wurtzite AlN with Be on 4.17% of the cation sites and Ge on 4.17% of the cation sites, stress-free, one quasi-random Al44Be2Ge2N48 cell, single domain by LDA (remark: the same calculation in r2SCAN+rVV10 missed its lab check) → piezoelectric charge constant d33 5.7 pm/V, piezoelectric charge constant d31 -2.4 pm/V, piezoelectric charge constant d15 -2.9 pm/V, effective thin-film piezoelectric constant d33,f, clamped in plane, along c 4.28 pm/V
polar orthorhombic (Pca21) Hf0.5Zr0.5O2 with Mn on 6.25% of the cation sites and compensating vacancies on 3.12% of the O sites, stress-free, one quasi-random Hf15Zr15Mn2O62 cell, single domain, axis 1 the long one and 3 along the polarization as counted from fluorite by PBEsol (remark: not checked against measurements) → piezoelectric charge constant d33 -1.6 pm/V, piezoelectric charge constant d31 -2.1 pm/V, piezoelectric charge constant d32 -2.8 pm/V, piezoelectric charge constant d15 -2.4 pm/V, piezoelectric charge constant d24 8.6 pm/V, effective thin-film piezoelectric constant d33,f, clamped in plane, along c -3.22 pm/V
polar orthorhombic (Pca21) HfO2 with Sc on 6.25% of the cation sites, compensating vacancies on 1.56% of the O sites and uncompensated vacancies on 1.56% of the O sites, stress-free, one quasi-random Hf30Sc2O62 cell, single domain, axis 1 the long one and 3 along the polarization as counted from fluorite by r2SCAN+rVV10 (remark: not checked against measurements) → piezoelectric charge constant d33 -2.3 pm/V, piezoelectric charge constant d31 -1.9 pm/V, piezoelectric charge constant d32 -1.7 pm/V, piezoelectric charge constant d15 -2.0 pm/V, piezoelectric charge constant d24 7.2 pm/V, effective thin-film piezoelectric constant d33,f, clamped in plane, along c -3.41 pm/V
polar orthorhombic (Pca21) ZrO2 with Tm on 18.8% of the cation sites and compensating vacancies on 4.69% of the O sites, stress-free, one quasi-random Zr26Tm6O61 cell, single domain, axis 1 the long one and 3 along the polarization as counted from fluorite by r²SCAN (remark: not checked against measurements; the polar phase is strongly distorted; functionals disagree widely) → piezoelectric charge constant d33 1.4 pm/V, effective thin-film piezoelectric constant d33,f, clamped in plane, along c 0.64 pm/V
Er-doped wurtzite GaN with Er on 50% of cation sites, 0 GPa, Ga₂₄Er₂₄N₄₈ quasirandom supercell, single configuration, one polar domain by HSE06 (remark: the same calculation in r2SCAN+rVV10 missed its lab check; uncertain, as one strain is very soft) → piezoelectric charge constant d33 33.0 pm/V, piezoelectric charge constant d31 -13.5 pm/V, piezoelectric charge constant d15 -2.8 pm/V
polar orthorhombic (Pca21) Hf0.5Zr0.5O2 with Ge on 3.12% of the cation sites and uncompensated vacancies on 3.12% of the O sites, stress-free, one quasi-random Zr16Hf15GeO62 cell, single domain, axis 1 the long one and 3 along the polarization as counted from fluorite by r2SCAN+rVV10 (remark: not checked against measurements) → piezoelectric charge constant d33 -2.6 pm/V, piezoelectric charge constant d31 -2.3 pm/V, piezoelectric charge constant d32 -3.2 pm/V, piezoelectric charge constant d15 -2.6 pm/V, piezoelectric charge constant d24 7.7 pm/V, effective thin-film piezoelectric constant d33,f, clamped in plane, along c -4.35 pm/V
polar orthorhombic (Pca21) Hf0.25Zr0.75O2 with Ce on 6.25% of the cation sites, stress-free, one quasi-random Zr23Hf7Ce2O64 cell, single domain, axis 1 the long one and 3 along the polarization as counted from fluorite by r²SCAN (remark: not checked against measurements) → piezoelectric charge constant d33 -2.1 pm/V, piezoelectric charge constant d31 -3.7 pm/V, piezoelectric charge constant d32 -2.7 pm/V, piezoelectric charge constant d15 -3.3 pm/V, piezoelectric charge constant d24 8.2 pm/V, effective thin-film piezoelectric constant d33,f, clamped in plane, along c -4.05 pm/V
wurtzite Al₀.₇₅Sc₀.₂₅N co-doped with 2.08% C and 2.08% O on the anion sublattice, 0 GPa, Al₃₆Sc₁₂CN₄₆O quasirandom supercell, single configuration, one polar domain by HSE06 (remark: the same calculation in r2SCAN+rVV10 missed its lab check) → piezoelectric charge constant d33 16.3 pm/V, piezoelectric charge constant d31 -5.8 pm/V, piezoelectric charge constant d15 -2.3 pm/V, effective thin-film piezoelectric constant d33,f, clamped in plane, along c 10.06 pm/V
Sc-doped wurtzite AlN with Sc on 50% of cation sites, 0 GPa, Al₂₄Sc₂₄N₄₈ quasirandom supercell, single configuration, one polar domain by r2SCAN+rVV10 → piezoelectric charge constant d33 125.4 pm/V, piezoelectric charge constant d31 -41.0 pm/V, piezoelectric charge constant d15 -1.0 pm/V, effective thin-film piezoelectric constant d33,f, clamped in plane, along c 31.93 pm/V
Y,Ta-codoped polar orthorhombic Hf₀.₅Zr₀.₅O₂ (Pca2₁) with 3.12% Y and 3.12% Ta on the cation sites, mechanically free, single Hf₁₅Zr₁₅YTaO₆₄ SQS, monodomain, long axis as 1, polarization as 3, sign of P taken from the fluorite reference by LDA (remark: not checked against measurements) → piezoelectric charge constant d33 -3.1 pm/V, piezoelectric charge constant d31 -1.3 pm/V, piezoelectric charge constant d32 -2.2 pm/V, piezoelectric charge constant d15 -1.8 pm/V, piezoelectric charge constant d24 8.3 pm/V, effective thin-film piezoelectric constant d33,f, clamped in plane, along c -4.29 pm/V
wurtzite Al₀.₇₅Sc₀.₂₅N with 2.08% Mg and 2.08% Si on the cation sublattice, 0 GPa, Al₃₄Sc₁₂SiMgN₄₈ quasirandom supercell, single configuration, one polar domain by HSE06 (remark: the same calculation in r2SCAN+rVV10 missed its lab check) → piezoelectric charge constant d33 14.1 pm/V, piezoelectric charge constant d31 -5.3 pm/V, piezoelectric charge constant d15 -2.6 pm/V, effective thin-film piezoelectric constant d33,f, clamped in plane, along c 8.75 pm/V
Mg-doped wurtzite ZnO with Mg on 4.17% of cation sites, 0 GPa, Zn₄₆Mg₂O₄₈ quasirandom supercell, single configuration, one polar domain by HSE06 (remark: the same calculation in r2SCAN+rVV10 missed its lab check) → piezoelectric charge constant d33 10.1 pm/V, piezoelectric charge constant d31 -4.9 pm/V, piezoelectric charge constant d15 -10.1 pm/V, effective thin-film piezoelectric constant d33,f, clamped in plane, along c 5.44 pm/V
wurtzite ZnO with 16.7% Na and 16.7% Ga on the cation sublattice, 0 GPa, Zn₃₂Na₈Ga₈O₄₈ quasirandom supercell, single configuration, one polar domain by r²SCAN (remark: the same calculation in r2SCAN+rVV10 missed its lab check) → piezoelectric charge constant d33 13.6 pm/V, piezoelectric charge constant d31 -6.4 pm/V, piezoelectric charge constant d15 -12.2 pm/V, effective thin-film piezoelectric constant d33,f, clamped in plane, along c 6.86 pm/V
wurtzite GaN with Zn on 18.8% of the cation sites and compensating vacancies on 6.25% of the N sites, stress-free, one quasi-random Ga39Zn9N45 cell, single domain by r2SCAN+rVV10 (remark: this method missed its lab check) → piezoelectric charge constant d33 3.8 pm/V, piezoelectric charge constant d31 -2.0 pm/V, piezoelectric charge constant d15 -4.0 pm/V, effective thin-film piezoelectric constant d33,f, clamped in plane, along c 2.69 pm/V
wurtzite AlN with 25% Mg and 25% Ti on the cation sublattice, 0 GPa, Al₂₄Mg₁₂Ti₁₂N₄₈ quasirandom supercell, single configuration, one polar domain by PBEsol (remark: the same calculation in r2SCAN+rVV10 missed its lab check) → piezoelectric charge constant d33 22.0 pm/V, piezoelectric charge constant d31 -7.9 pm/V, piezoelectric charge constant d15 -2.4 pm/V, effective thin-film piezoelectric constant d33,f, clamped in plane, along c 11.67 pm/V
polar orthorhombic (space group No. 29) HfO₂ with La on 6.25% of cation sites, compensating V_O on 1.56% and uncompensated V_O on 1.56% of O sites, mechanically free, single Hf₃₀La₂O₆₂ SQS, monodomain, long axis as 1, polarization as 3, sign of P taken from the fluorite reference by HSE06 (remark: not checked against measurements) → piezoelectric charge constant d33 -2.1 pm/V, piezoelectric charge constant d31 -4.5 pm/V, piezoelectric charge constant d32 -1.9 pm/V, piezoelectric charge constant d15 -4.9 pm/V, piezoelectric charge constant d24 4.9 pm/V, effective thin-film piezoelectric constant d33,f, clamped in plane, along c -3.89 pm/V
wurtzite AlN with 4.17% Ca and 4.17% Sn on the cation sublattice, 0 GPa, Al₄₄Ca₂Sn₂N₄₈ quasirandom supercell, single configuration, one polar domain by HSE06 (remark: the same calculation in r2SCAN+rVV10 missed its lab check) → piezoelectric charge constant d33 6.2 pm/V, piezoelectric charge constant d31 -2.5 pm/V, piezoelectric charge constant d15 -3.2 pm/V, effective thin-film piezoelectric constant d33,f, clamped in plane, along c 4.52 pm/V
La,Y-codoped polar orthorhombic (Pca2_1) ZrO₂ with La on 6.25% and Y on 6.25% of the cation sites and compensating vacancies on 3.12% of the O sites, mechanically free, single Zr₂₈La₂Y₂O₆₂ SQS, monodomain, long axis as 1, polarization as 3, sign of P taken from the fluorite reference by HSE06 (remark: not checked against measurements; the polar phase is strongly distorted; functionals disagree widely) → piezoelectric charge constant d33 0.6 pm/V, effective thin-film piezoelectric constant d33,f, clamped in plane, along c 0.13 pm/V
wurtzite GaN with 16.7% Zn and 16.7% Ge on the cation sublattice, 0 GPa, Ga₃₂Zn₈Ge₈N₄₈ quasirandom supercell, single configuration, one polar domain by PBEsol (remark: the same calculation in r2SCAN+rVV10 missed its lab check) → piezoelectric charge constant d33 2.6 pm/V, piezoelectric charge constant d31 -1.4 pm/V, piezoelectric charge constant d15 -3.3 pm/V, effective thin-film piezoelectric constant d33,f, clamped in plane, along c 1.88 pm/V
wurtzite GaN alloyed with Sc at 33.3% of cation sites, with Sc filling contiguous (0001) planes in turn, fully relaxed Ga₃₂Sc₁₆N₄₈ supercell, single-domain by r²SCAN (remark: the same calculation in r2SCAN+rVV10 missed its lab check) → piezoelectric charge constant d33 4.9 pm/V, piezoelectric charge constant d31 -2.2 pm/V, piezoelectric charge constant d15 -5.8 pm/V, effective thin-film piezoelectric constant d33,f, clamped in plane, along c 3.20 pm/V
wurtzite GaN with 8.33% Li and 16.7% Si on the cation sublattice, 0 GPa, Ga₃₆Si₈Li₄N₄₈ quasirandom supercell, single configuration, one polar domain by PBEsol (remark: the same calculation in r2SCAN+rVV10 missed its lab check) → piezoelectric charge constant d33 2.8 pm/V, piezoelectric charge constant d31 -1.4 pm/V, piezoelectric charge constant d15 -3.1 pm/V, effective thin-film piezoelectric constant d33,f, clamped in plane, along c 2.16 pm/V
Y,Ta-codoped polar orthorhombic HfO₂ (Pca2₁) with 6.25% Y and 6.25% Ta on the cation sites, mechanically free, single Hf₂₈Y₂Ta₂O₆₄ SQS, monodomain, long axis as 1, polarization as 3, sign of P taken from the fluorite reference by LDA (remark: not checked against measurements) → piezoelectric charge constant d33 -2.7 pm/V, piezoelectric charge constant d31 -1.5 pm/V, piezoelectric charge constant d32 -1.8 pm/V, piezoelectric charge constant d15 -1.5 pm/V, piezoelectric charge constant d24 7.9 pm/V, effective thin-film piezoelectric constant d33,f, clamped in plane, along c -3.84 pm/V
wurtzite AlN with 16.7% Ca and 16.7% Ge on the cation sublattice, 0 GPa, Al₃₂Ca₈Ge₈N₄₈ quasirandom supercell, single configuration, one polar domain by r²SCAN (remark: the same calculation in r2SCAN+rVV10 missed its lab check) → piezoelectric charge constant d33 5.4 pm/V, piezoelectric charge constant d31 -2.5 pm/V, piezoelectric charge constant d15 -3.9 pm/V, effective thin-film piezoelectric constant d33,f, clamped in plane, along c 3.72 pm/V
In,Ta-codoped polar orthorhombic Hf₀.₅Zr₀.₅O₂ (Pca2₁) with 3.12% In and 3.12% Ta on the cation sites, mechanically free, single Hf₁₅Zr₁₅InTaO₆₄ SQS, monodomain, long axis as 1, polarization as 3, sign of P taken from the fluorite reference by r2SCAN+rVV10 (remark: not checked against measurements) → piezoelectric charge constant d33 -2.3 pm/V, piezoelectric charge constant d31 -3.1 pm/V, piezoelectric charge constant d32 -2.2 pm/V, piezoelectric charge constant d15 -2.8 pm/V, piezoelectric charge constant d24 7.3 pm/V, effective thin-film piezoelectric constant d33,f, clamped in plane, along c -3.97 pm/V